Simulation summary

- O-covered InP(110) at a coverage of 16.3 O atoms/nm², starting from the clean surface, removal of one surface atom as InO(g), 1.47 nm² supercell: HSE06//r²SCAN+rVV10 (remark: not checked against measurements; a rebuilt layer, which a real surface needn't reach; an upper bound) removal energy (at the easiest site found, with any ligands taken from the surface) 7.69 eV
- fluorinated bixbyite Y₂O₃(111) (3.1 bridging F/nm²) after adsorption of 1.0 HF/nm², removal of one surface atom as YF3(g), 1.94 nm² supercell: HSE06//r²SCAN+rVV10 (remark: not checked against measurements; an upper bound) removal energy (at the easiest site found, with any ligands taken from the surface) 7.30 eV
- Si(111):OH (1 ML OH on the top Si atoms) after substitution of 7.8 OH nm⁻² by Cl, removal of one surface atom as SiCl(g), 1.15 nm² supercell: r²SCAN+rVV10 (remark: not checked against measurements; an upper bound) removal energy (at the easiest site found, with any ligands taken from the surface) 6.27 eV
- initially adsorbate-free 4H-SiC(112̄0) bearing 7.5 adsorbed HBr per nm², removal of one surface atom as SiBr(g), 1.07 nm² supercell: rev-vdW-DF2//r²SCAN+rVV10 (remark: not checked against measurements; an upper bound) removal energy (at the easiest site found, with any ligands taken from the surface) 7.67 eV
- initially bare ZrN(100), after adsorbing 14.3 H per nm², removal of one surface atom as Zr(g), 0.84 nm² cell: r²SCAN+rVV10 (remark: not checked against measurements; a rebuilt layer, which a real surface needn't reach; an upper bound) removal energy (at the easiest site found, with any ligands taken from the surface) 8.75 eV
- Cl/Au(111) with 10.3 Cl atoms nm⁻² adsorbed on the originally clean surface, removal of one surface atom as AuCl(g), 0.87 nm² supercell: r²SCAN+rVV10 (remark: not checked against measurements; a rebuilt layer, which a real surface needn't reach; an upper bound) removal energy (at the easiest site found, with any ligands taken from the surface) 3.13 eV
- S/Al(100) with 3.1 S atoms nm⁻² adsorbed on the originally clean surface, removal of one surface atom as Al(g), 1.27 nm² supercell: r²SCAN+rVV10 (remark: not checked against measurements; a rebuilt layer, which a real surface needn't reach; an upper bound) removal energy (at the easiest site found, with any ligands taken from the surface) 4.20 eV
- O/Ta(110) with 4.3 O atoms nm⁻² adsorbed on the originally clean surface, removal of one surface atom as Ta(g), 0.92 nm² supercell: r²SCAN+rVV10 (remark: not checked against measurements; an upper bound) removal energy (at the easiest site found, with any ligands taken from the surface) 9.21 eV
- partially F-substituted Ge(100)-(2×1):Cl (one Cl per dimer atom, 4.7 Cl nm⁻² exchanged for F), removal of one surface atom as GeF2(g), 1.28 nm² supercell: r²SCAN+rVV10 (remark: not checked against measurements; an upper bound) removal energy (at the easiest site found, with any ligands taken from the surface) 2.64 eV
- initially bare tetragonal SrTiO3(001), SrO-ended, after replacing 5.0 O per nm² by 2 F each, removal of one surface atom as TiF4(g), 1.21 nm² cell: HSE06//r²SCAN+rVV10 (remark: not checked against measurements; a rebuilt layer, which a real surface needn't reach; an upper bound) removal energy (at the easiest site found, with any ligands taken from the surface) 6.50 eV
- initially bare Ir(100), after adsorbing 3.4 Cl per nm², removal of one surface atom as Ir(g), 1.18 nm² cell: rev-vdW-DF2//r²SCAN+rVV10 (remark: not checked against measurements; an upper bound) removal energy (at the easiest site found, with any ligands taken from the surface) 7.82 eV
- rearranged bare monoclinic ZrO₂(001) after adsorption of 2.8 HBr/nm², removal of one surface atom as H2O(g), 1.07 nm² supercell: r²SCAN+rVV10 (remark: not checked against measurements; a rebuilt layer, which a real surface needn't reach; an upper bound) removal energy (at the easiest site found, with any ligands taken from the surface) 2.05 eV
- OH-terminated amorphous InGaZnO₄ (restructured, HCl uptake of 5.2 molecules nm⁻²), removal of one surface atom as H2O(g), 1.16 nm² supercell: RPBE//r²SCAN+rVV10 (remark: not checked against measurements; a rebuilt layer, which a real surface needn't reach; an upper bound; one patch of a glass that a learned potential made) removal energy (at the easiest site found, with any ligands taken from the surface) 0.42 eV
- initially bare α-quartz SiO2(0001), closed by siloxane bridges, after replacing 3.5 O per nm² by 2 Cl each, removal of one surface atom as SiCl4(g), 1.44 nm² cell: rev-vdW-DF2//r²SCAN+rVV10 (remark: not checked against measurements; a rebuilt layer, which a real surface needn't reach; an upper bound) removal energy (at the easiest site found, with any ligands taken from the surface) 5.98 eV
- initially clean GaAs(110) with 8.9 adsorbed HCl molecules per nm², removal of one surface atom as GaCl3(g), 1.35 nm² supercell: HSE06//r²SCAN+rVV10 (remark: not checked against measurements; a rebuilt layer, which a real surface needn't reach; an upper bound) removal energy (at the easiest site found, with any ligands taken from the surface) 0.39 eV
- β-Si3N4(0001) with 6.0 NH2 and 6.0 NH per nm², after adsorbing 5.3 HCl per nm², removal of one surface atom as SiCl4(g), 1.50 nm² cell: rev-vdW-DF2//r²SCAN+rVV10 (remark: not checked against measurements; an upper bound) removal energy (at the easiest site found, with any ligands taken from the surface) 6.43 eV
- m-HfO₂(1̄11), clean before modification, with 6.9 O nm⁻² converted to 2 Br each, removal of one surface atom as HfBr4(g), 1.31 nm² supercell: r²SCAN+rVV10 (remark: not checked against measurements; a rebuilt layer, which a real surface needn't reach; an upper bound) removal energy (at the easiest site found, with any ligands taken from the surface) 0.60 eV
- rearranged bare C54-TiSi₂(001) carrying 15.3 adsorbed F per nm², removal of one surface atom as SiF4(g), 1.57 nm² supercell: r²SCAN+rVV10 (remark: not checked against measurements; a rebuilt layer, which a real surface needn't reach; an upper bound) removal energy (at the easiest site found, with any ligands taken from the surface) 0.66 eV
- initially bare TiN(100), after adsorbing 16.8 O per nm², removal of one surface atom as Ti(g), 0.71 nm² cell: RPBE//r²SCAN+rVV10 (remark: not checked against measurements; a rebuilt layer, which a real surface needn't reach; an upper bound; the slab may be too thin) removal energy (at the easiest site found, with any ligands taken from the surface) 11.18 eV
- Cl-substituted GaN(0001) (5.7 NH₂ replaced per nm², top Ga initially 75% NH₂-capped and 25% NH₃-capped), removal of one surface atom as GaCl3(g), 1.05 nm² supercell: r²SCAN+rVV10 (remark: not checked against measurements; an upper bound; the polar slab has an unscreened field) removal energy (at the easiest site found, with any ligands taken from the surface) 6.37 eV
- hydroxylated α-Al2O3(1-102), with 4.1 terminal OH and 4.1 bridging OH per nm², after replacing 8.2 OH per nm² by Br, removal of one surface atom as AlBr3(g), 1.22 nm² cell: HSE06//r²SCAN+rVV10 (remark: not checked against measurements; a rebuilt layer, which a real surface needn't reach; an upper bound; the starting surface has a lower form) removal energy (at the easiest site found, with any ligands taken from the surface) 2.00 eV
- initially clean anatase TiO₂(001) after substitution of 3.1 O atoms per nm², each by 2 Br, removal of one surface atom as TiBr4(g), 1.28 nm² supercell: HSE06//r²SCAN+rVV10 (remark: not checked against measurements; a rebuilt layer, which a real surface needn't reach; an upper bound; the starting surface has a lower form) removal energy (at the easiest site found, with any ligands taken from the surface) 2.02 eV
- initially bare CoSi2(111), ending in a Si-Co-Si trilayer, after adsorbing 12.8 Cl per nm², removal of one surface atom as Co(g), 1.10 nm² cell: r²SCAN+rVV10 (remark: not checked against measurements; a rebuilt layer, which a real surface needn't reach; an upper bound) removal energy (at the easiest site found, with any ligands taken from the surface) 6.11 eV
- initially bare monoclinic WO₃ (001) surface at a HF coverage of 1.8 nm⁻², removal of one surface atom as H2O(g), 1.08 nm² supercell: rev-vdW-DF2//r²SCAN+rVV10 (remark: not checked against measurements; an upper bound) removal energy (at the easiest site found, with any ligands taken from the surface) 1.22 eV
- Cl/Ru(101̄0) with 17.4 Cl atoms nm⁻² adsorbed on the originally clean surface, removal of one surface atom as RuCl4(g), 0.92 nm² supercell: rev-vdW-DF2//r²SCAN+rVV10 (remark: not checked against measurements; a rebuilt layer, which a real surface needn't reach; an upper bound; its electronic state is in doubt) removal energy (at the easiest site found, with any ligands taken from the surface) 0.56 eV
- fluorinated rutile GeO2(110), with 5.6 terminal F and 5.6 bridging F per nm², after adsorbing 7.5 HF per nm², removal of one surface atom as GeF4(g), 1.07 nm² cell: r²SCAN+rVV10 (remark: not checked against measurements; a rebuilt layer, which a real surface needn't reach; an upper bound; sensitive to the slab's thickness) removal energy (at the easiest site found, with any ligands taken from the surface) 0.88 eV
- TaN(100) slab (cubic polymorph), initially bare, with H surface coverage of 10.4 atoms per square nanometre, removal of one surface atom as TaH(g), 0.77 nm² supercell: r²SCAN+rVV10 (remark: not checked against measurements; a rebuilt layer, which a real surface needn't reach; an upper bound; r2SCAN+rVV10's magnetism here may be an artefact; the slab may be too thin; the starting surface has a lower form) removal energy (at the easiest site found, with any ligands taken from the surface) 8.46 eV
- MgO(111) pre-hydroxylated to 13.1 bridging OH/nm², with 6.6 OH/nm² subsequently displaced by Br, removal of one surface atom as MgBr2(g), 0.92 nm² supercell: RPBE//r²SCAN+rVV10 (remark: not checked against measurements; a rebuilt layer, which a real surface needn't reach; an upper bound) removal energy (at the easiest site found, with any ligands taken from the surface) 0.90 eV
- F/W(100) with 30.0 F atoms nm⁻² adsorbed on the originally clean surface, removal of one surface atom as WF6(g), 0.80 nm² supercell: rev-vdW-DF2//r²SCAN+rVV10 (remark: not checked against measurements; a rebuilt layer, which a real surface needn't reach; an upper bound; r2SCAN+rVV10's magnetism here may be an artefact) removal energy (at the easiest site found, with any ligands taken from the surface) 0.49 eV
- reconstructed hydroxylated hexagonal La₂O₃(0001) with OH groups after adsorption of 5.0 HF/nm², removal of one surface atom as H2O(g), 1.20 nm² supercell: rev-vdW-DF2//r²SCAN+rVV10 (remark: not checked against measurements; a rebuilt layer, which a real surface needn't reach; an upper bound) removal energy (at the easiest site found, with any ligands taken from the surface) 1.59 eV